DFT results

RuSi (ruthenium monosilicide) in Pm$\bar{3}$m, No. 221, lithium interstitial (Li$_{i}$) by RPBE on r2SCAN geometries (remark: not checked against measurements; it pushes an atom of Si off its site) -> solution energy (against bulk Li) 4.79 eV
H-Si(111) surface, reaction Cl(g) + H* → HCl(g) (abstraction by a radical) at a surface Si atom, A$_{cell}$ = 1.15 nm² by rev-vdW-DF2//r2SCAN+rVV10 (remark: not checked against measurements; other bonds change too; the surface has already gained unpaired spins) -> adsorption energy before reaction (negative if bound) -1.64 eV
InAlP2 (P-4m2) with Si on 6.25% of the Al sites (6.8×10²⁰ cm⁻³), ordered alloy, periodic array of neutral dopants, at the undoped r2SCAN lattice, no spin-orbit coupling by DFT-r2SCAN (remark: not checked against measurements; the sampled k-points may miss some valleys) -> Fermi level above the conduction band edge (undoped host with as many electrons in jellium) 0.267 eV
AlN (aluminium nitride), manganese replacing aluminum (Mn$_{Al}$), charge -1, spin 5/2, about C3v symmetry, nucleus: Al with 4 N at 1.84 to 1.91 Å, 3.08 Å from the atom with the most spin, mean of 3 alike by PBEsol on HSE06 geometries (remark: the isotropic part lacks core polarization) -> isotropic ²⁷Al hyperfine coupling a 2.54 MHz, axial ²⁷Al hyperfine coupling b (A∥ = a + 2b) 0.57 MHz
amorphous oxide with a metal composition of In:Ga:Zn = 1:4:1, O atom (of a hydroxyl; neighbours In at 2.08 Å (which has 5 O), Ga at 2.13 Å (5 O), In at 2.36 Å (6 O); H at 0.965 Å; 0.97 Å from the defect) at interstitial H (charge -1; as a hydroxyl; nearest metals Ga at 2.5 Å, Ga at 2.7 Å, In at 2.7 Å, In at 2.7 Å and Zn at 2.8 Å) by r2SCAN ΔSCF (remark: a learned potential made the glass; metals trap two of the electrons, and in HSE06 such forms are almost never as stable as charge +1; includes a lasting rearrangement of the glass; without the cell's charged background, about 0.2 eV higher per unit of positive charge) -> core-level O 1s binding-energy shift (relative to its element's mean in the defect-free film) 1.24 eV
fluorinated monoclinic HfO$_{2}$ (($\bar{1}$11) face) with 18.3 F per nm², after substitution of 2 F for O at 4.6 per nm², one impact of a neutral 50 eV Ar atom, incidence ⊥ surface, F 0.85 Å off the incident axis at depth 2.1 Å, Hf 1.61 Å off it at depth 2.9 Å, slab T = 0 K, depth from the top host atom (+ below, − above) by r2SCAN molecular dynamics (remark: one trajectory, not a mean) -> kinetic energy of the projectile (at 0.8 fs) 50.02 eV, kinetic energy of the projectile (at 5 fs) 50.03 eV, kinetic energy of the projectile (at 9.2 fs) 50.01 eV, kinetic energy of the projectile (at 13.4 fs) 49.82 eV, kinetic energy of the projectile (at 17.6 fs) 48.67 eV, kinetic energy of the projectile (at 21.9 fs) 42.91 eV
amorphous In-Ga oxide (In:Ga = 3:1), Ga atom (bonded to 4 O; 3.52 Å from the defect) at interstitial H (charge +1; as a hydroxyl; nearest metals In at 2.5 Å, In at 2.7 Å, In at 2.9 Å, In at 3.0 Å and In at 3.1 Å) by DFT-r2SCAN (remark: not checked against measurements; a learned potential made the glass; without the cell's charged background, about 0.2 eV higher per unit of positive charge; with the core hole its sign may differ) -> initial-state Ga 1s binding-energy shift (relative to its element's mean in the defect-free film) -0.07 eV, initial-state Ga 1s binding-energy shift (relative to the same atom without the defect) 0.10 eV
bare amorphous Al2O3, one impact of a neutral 25 eV Ar atom, incident along the normal, aimed at a point 0.1 Å from the middle of the widest gap between the top atoms, on a line that passes 0.60 Å from O 1.6 Å below the top and 1.78 Å from Al 1.7 Å below the top, slab at 0 K, depths below the host's highest atom, negative above it by r2SCAN molecular dynamics (remark: the total energy wasn't well conserved; one trajectory, not a mean; a learned potential made the glass) -> kinetic energy of the projectile (at 1.2 fs) 25.03 eV, kinetic energy of the projectile (at 7.1 fs) 24.86 eV, kinetic energy of the projectile (at 13.1 fs) 23.13 eV, kinetic energy of the projectile (at 19.6 fs) 14.85 eV, kinetic energy of the projectile (at 21.2 fs) 12.46 eV, kinetic energy of the projectile (at 29.7 fs) 5.91 eV
wurtzite GaN in P63mc, F on N's site next to Fe on Ga's site, charge +2, Cs symmetry by DFT-r2SCAN -> bond length F-Fe (at the defect, 72-site cell, one k-point) 2.117 Å, net spin moment 5 μB
a shorted capacitor of tetragonal (P4mm) KNbO3 (001) between Au(001) electrodes, 16 cation planes thick, ending in NbO2 below and KO above, fcc Au strained to fit the film, abrupt single-domain model, polarized toward the top interface, planes counted from the interface that the polarization points away from by r2SCAN+rVV10 (remark: not checked against measurements) -> out-of-plane polar cation-anion offset in cation plane 1 0.21 Å, out-of-plane polar cation-anion offset in cation plane 2 0.11 Å, out-of-plane polar cation-anion offset in cation plane 3 0.20 Å, out-of-plane polar cation-anion offset in cation plane 4 0.15 Å, out-of-plane polar cation-anion offset in cation plane 5 0.19 Å, out-of-plane polar cation-anion offset in cation plane 6 0.15 Å
rupture of the B–O bond of BF$_{2}$-OSi(OH)$_{3}$ (a molecular model of borosilicate glass) by the H$_{2}$F$_{3}$⁻ anion in water, 3 added explicit waters, c(etchant) = 1 mol/L, along the associative path by LC-ωPBE-D3(BJ)/SMD//B3LYP-D4 (remark: this method missed its lab check) -> Gibbs energy of the reactant complex relative to the separated reactants (25 °C) 10.4 kJ/mol, Gibbs energy of the first intermediate relative to the separated reactants (adduct, 25 °C) -37.5 kJ/mol, Gibbs energy of the second intermediate relative to the separated reactants (adduct, 25 °C) -19.6 kJ/mol, Gibbs energy of the third transition state relative to the separated reactants (B-F forms and B-O breaks, 25 °C) 30.5 kJ/mol, Gibbs energy of the product complex relative to the separated reactants (25 °C) -70.4 kJ/mol
Cu (copper) in Fm$\bar{3}$m, No. 225, Mg randomly substituted for Cu, defect-to-lattice-site ratio 12.0:100 by DFT-PBEsol -> typical distance from Mg to the nearest Mg 2.78 Å, typical distance from Mg to the nearest Cu 2.54 Å, typical distance from Cu to the nearest Cu 2.48 Å
a 4-atom Au cluster on bare RuAl(110), lowest form found, unreacted with the surface by DFT-PBEsol (remark: the same calculation in r2SCAN+rVV10 missed its lab check; a larger cell may hold a lower, longer shape) -> binding energy per atom against isolated adatoms (positive if bound) 0.24 eV, energy to detach one atom as an isolated adatom 0.47 eV, energy per atom relative to the bulk metal -0.12 eV, binding energy per atom against free atoms (positive if bound) 3.85 eV, energy to split into adsorbed clusters of 2 and 2 atoms 0.51 eV
amorphous oxide with a metal composition of In:Ga:Zn = 1:1:2, Ga atom (bonded to 4 O; 3.61 Å from the defect) at an O vacancy (charge 0; the missing O was bonded to 1 In and 2 Zn; nearest metals Zn at 1.9 Å, Zn at 2.0 Å, Ga at 2.7 Å, In at 2.7 Å and Zn at 3.5 Å) by HSE06 on r2SCAN geometries (remark: such values missed their lab check; a learned potential made the glass) -> quadrupole coupling C_Q of ⁷¹Ga 10.0 MHz
the gas-phase protolysis AlH(CH3)2 + CH3SH → AlH(CH3S)(CH3) + CH4 by ωB97X-D3(BJ) -> Al-C distance (reacting bond in the first reactant) 1.95 Å, Al-C Mayer bond order (reacting bond in the first reactant) 1.06, Hirshfeld charge on the Al in the first reactant 0.55 e, H-S distance (reacting bond in the second reactant) 1.34 Å, H-S Mayer bond order (reacting bond in the second reactant) 0.98
Si (elemental silicon), platinum interstitial (Pt$_{i}$), N↑ − N↓ equivalent to 1 μB at q = +1 and 0 μB at q = 0 by DD-r2SCAN -> mass-weighted displacement ΔQ between the charge states (+1/0) 1.09 amu^½ Å, largest displacement of an atom between the charge states (+1/0) 0.08 Å
VN in P-6m2, dissolved Li, rich limits set by the pure elements or spontaneous vacancies, ignoring other compounds by PBEsol on r2SCAN geometries (remark: not checked against measurements; this route is in doubt) -> equilibrium activation energy of diffusion as an interstitial, from its most stable site (V-rich) 3.96 eV, equilibrium activation energy of diffusion as an interstitial, from its most stable site (N-rich) 6.72 eV
gas-phase dissociative electron attachment e⁻ + Zr(vinyl)(NMe2)3 → Zr(vinyl)(NMe2)2⁻ + NMe2 by ωB97M-V//ωB97X-D3(BJ) (remark: not checked against measurements) -> thermochemical threshold energy at 0 K 3.69 eV
COOH* → CO$_{2}$* + H*, Al/Cu-terminated θ-CuAl$_{2}$(101) by RPBE//rev-vdW-DF2 (remark: not checked against measurements) -> reaction energy (each species adsorbed separately) -0.08 eV
ferroelectric t-BaTiO$_{3}$(001) (P4mm) between (001)-oriented platinum plates with no voltage across them, 17 cation planes thick, ending in BaO, at -3% biaxial strain, fcc Pt strained to fit the film, abrupt single-domain model, at the interface that the polarization points away from by r2SCAN+rVV10 (remark: not checked against measurements) -> areal density of contacts from the film's O to the electrode's Pt 6.8 per nm², shortest length of contacts from the film's O to the electrode's Pt 2.04 Å, mean length of contacts from the film's O to the electrode's Pt 2.04 Å, areal density of contacts from the film's Ba to the electrode's Pt 33.8 per nm², shortest length of contacts from the film's Ba to the electrode's Pt 2.99 Å, mean length of contacts from the film's Ba to the electrode's Pt 3.59 Å
polar orthorhombic (Pca21) HfO$_{2}$ with Y on 6.25% of the cation sites and Mo on 3.12% of the cation sites, zero stress, single Hf$_{29}$Y$_{2}$MoO$_{64}$ SQS, single domain, axis 1 ∥ long axis, axis 3 ∥ P (fluorite reference) by r2SCAN+rVV10 (remark: not checked against measurements) -> piezoelectric constant e33 -1.50 C/m², piezoelectric constant e31 -1.88 C/m², piezoelectric constant e32 -1.60 C/m², piezoelectric constant e15 -0.25 C/m², piezoelectric constant e24 0.69 C/m²
Ni6 supported on trimethylsilylated α-cristobalite SiO$_{2}$(101) with OSiMe3 and OH surface densities of 2.4 and 2.4 nm⁻², respectively, unreacted with the surface by HSE06+D3(BJ)//r2SCAN+rVV10 (remark: the same calculation in r2SCAN+rVV10 missed its lab check; may include a change of the surface itself; an atom lies within the surface; rests on an intact structure that is metastable against reacting with the surface; the program warned about an electronic state; the flat form may be barely stable, or a saddle; the flat form isn't level) -> energy of the heaped or upright form less the flat-lying form -0.96 eV
amorphous InGaZnO4 of low density (4.75 g/cm³), O atom (neighbours Ga at 1.83 Å (which has 4 O), Zn at 2.03 Å (4 O), In at 2.17 Å (5 O)), defect-free, quenched sample 7, 1 eV broadening, energy scale calibrated to ZnO's measured peak by r2SCAN with a full core hole (remark: not checked against measurements; a learned potential made the glass) -> peak cross-section of the O K-edge absorption (the only peak) 1.10 Mb
GeH$_{2}$(OH)$_{2}$ + H$_{2}$O → GeH(OH)$_{3}$ + H$_{2}$ (gas-phase protonolysis) by transition-state theory with Eckart tunneling on PW6B95-D3(BJ)//ωB97X-D3(BJ) (remark: the same calculation in ωB97M-V missed its lab check on rates) -> log10 of the rate constant in cm³ molecule⁻¹ s⁻¹ (100 °C, high-pressure limit) -34.3, log10 of the rate constant in cm³ molecule⁻¹ s⁻¹ (200 °C, high-pressure limit) -30.1, log10 of the rate constant in cm³ molecule⁻¹ s⁻¹ (300 °C, high-pressure limit) -27.2, log10 of the rate constant in cm³ molecule⁻¹ s⁻¹ (400 °C, high-pressure limit) -25.2
amorphous oxide with a metal composition of In:Ga:Zn = 1:3:6, Zn atom (bonded to 4 O; 3.91 Å from the defect) at an O vacancy holding two H (charge 0; as two H on metals; the missing O was bonded to 2 Ga and 1 Zn; nearest metals Ga at 1.8 Å, Ga at 1.9 Å, Zn at 2.5 Å, Ga at 2.6 Å and Zn at 3.2 Å) by DFT-r2SCAN (remark: such values missed their lab check; a learned potential made the glass) -> quadrupole coupling C_Q of ⁶⁷Zn -23.1 MHz, field-gradient asymmetry η 0.48
ZnO (zinc(II) oxide), complex formed by nitrogen replacing oxygen and copper replacing zinc (N$_{O}$–Cu$_{Zn}$), charge +3, spin 1/2, about Cs symmetry, nucleus: Cu with 2 O at 1.81 Å and 1 N at 1.88 Å, part of the defect, 1.88 Å from the atom with the most spin by r2SCAN on HSE06 geometries (remark: transition-metal guests' couplings missed their lab check; may be spin-contaminated; the orbital term is left out, and may be large) -> axial ⁶³Cu hyperfine coupling b (A∥ = a + 2b) 56.7 MHz
interstitial Si near the interface of Si4O5N2 on Si(001), 4.4 Å into the amorphous Si4O5N2 from interface 1, bonded to 1 N + 1 O at charge +2, bonded to 1 H + 1 N + 1 O + 1 Si at charge 0 by DFT-HSE06 (remark: one site in one model; this method missed its lab check) -> isotropic Si-29 hyperfine coupling of the atom with the most spin (charge state +1) -634.9 MHz
ferroelectric orthorhombic zirconium oxide, rhodium replacing zirconium (Rh$_{Zr}$) by r2SCAN with HSE06 band edges -> lowest stable charge -5 e
decomposition of surface-bound CH$_{3}$CH$_{2}$I to surface-bound CH$_{2}$CH$_{2}$I and H on Mo(110) with 1.7 coadsorbed C$_{6}$H$_{6}$ per nm², slab cell with a surface area of 1.75 nm² by rev-vdW-DF2 (remark: this method missed its lab check on clean surfaces' barriers; the saddle is mainly another motion than the bond's breaking; a reactant or product has no intact minimum; further bonds break past the saddle) -> activation barrier from the adsorbed reactant 0.00 eV
regular network Si-O bond near the interface of a-SiO$_{2}$ with an a-Hf$_{0.5}$Zr$_{0.5}$O$_{2}$ overlayer, 1.5 Å into the amorphous SiO2 from interface 1, total charge 0, reaction: Si-O + H2 → Si-H + H-O by RPBE (remark: one path at one site in one model; not checked against measurements) -> forward barrier 0.51 eV, reverse barrier 0.54 eV, reaction energy (final less initial state) -0.04 eV
bare tetragonal SrTiO3(001), TiO2-ended, ordered monolayer of the carboxylic acid C11H5F17O2 (R-COOH → RCOO* + H*, R = 1H,1H,2H,2H-perfluorodecyl, H* on a surface anion), 1.65 × 10¹⁴ molecules/cm², 1 per cell by rev-vdW-DF2 (remark: this kind of calculation missed its lab check) -> monolayer thickness (from the uncoated surface's top atom to the molecules', not counting H) 8.5 Å
a single Pd adatom on bare anatase TiO2(101) by transition-state theory on r2SCAN+rVV10 (remark: this method missed its lab check on barriers) -> rate per path of hopping in the easiest direction (25 °C) 1.4e+07 s⁻¹, rate per path of hopping in the easiest direction (100 °C) 2e+08 s⁻¹, rate per path of hopping in the easiest direction (250 °C) 4.2e+09 s⁻¹, rate per path of hopping in the easiest direction (400 °C) 2.3e+10 s⁻¹